Calculated properties

compound	symmetry	case	method	minimum S-Ru distance [Å]	displacement of S from the ideal lattice site [Å]
Ru	P6_3/mmc, hexagonal	Cu-S pair (Cu on Ru's site and S on Ru's site), 96-site supercell, 2.99 Å apart, on lattice sites 2.65 Å apart, sharing 2 host neighbours	DFT (r2SCAN)	2.37	0.48